Simulation summary

- AlPS2TeSe (space group P1): SCAN+rVV10 volume 26 Å³/atom